When Zr-site Pb (PbZr) in monoclinic zirconia (P21/c, no. 14) (charge +1, spin 1/2, about C1 symmetry, nucleus: Zr with 7 O at 2.06 to 2.28 Å, 2.13 Å from the atom with the most spin) is calculated with r2SCAN on HSE06 geometries (remark: the isotropic part lacks core polarization; in a test radical the isotropic part was over 25% off the all-electron value), the b(⁹¹Zr) (axial hf coupling, A∥ = a + 2b) is 0.35 MHz. We ran DD-PBE0 on HSE06 geometries on Au on Hf's site in HfZrO4 (Pc) (polar orthorhombic phase, Hf and Zr in alternate (001) planes, charge -2, spin 1/2, about C1 symmetry, nucleus: Zr with 7 O at 2.05 to 2.23 Å, 3.44 Å from the atom with the most spin) (remark: hardly checked against measurements for such a metal; the isotropic part lacks core polarization) and found that its b(⁹¹Zr) (axial hf coupling, A∥ = a + 2b) is -0.26 MHz.